Simulation summary

At the PBEsol level, MnNi₁₂Ag₃ in P4/mmm, #123 shows a near-Fermi-level density of states (DOS, window half-width ≈ 0.4 eV) of 1.434 states/eV per atom, a near-E_F spin polarization of -36.13 %, a VRH shear modulus G of 83.11 GPa, a VRH Young's modulus of 218.0 GPa, an elastic constant C11 of 255.1 GPa and an elastic constant C12 of 162.7 GPa. According to HSE06, LiS in Fm-3m, #225 (remark: doubtful: it includes the strain energy of another functional's geometry) has an E − E(P63/mmc) of 631.5 meV atom⁻¹. According to HSE06, Cu₄In₃Bi in C2/m, #12 has a calculated band gap E_g of 0.0 eV. According to HSE06, BaOsF₆ in R-3m, #166 (10 GPa) has a volume strain ε_V of -12.40 %. According to r²SCAN, Mn₂CoSi₃ in Cmmm, #65 (under uniaxial strain of +4.5% in the [100] direction, other dimensions fixed) has a mean NN distance of 2.429 Å, a d_min(Co–first shell) of 2.419 Å and a maximum distance from Co to its first-shell neighbors of 2.578 Å. According to r2SCAN+D4, C₂H₁₂Ga₂N₂ in P2₁/c, #14 (2 GPa) has an average electron effective mass of 1.43 m_e. According to MACE-MPA-0 (machine-learned potential), YSc4GaN6 in P3m1 has a bulk elastic modulus of 183 GPa. According to LDA, TiCuB in P-3m1, #164 (remark: doubtful: the average over energy may be far from the value at the Fermi level itself, and can even change the other way) has a near-Fermi-level density of states (DOS, window half-width ≈ 0.2 eV) of 0.473 states/eV per atom.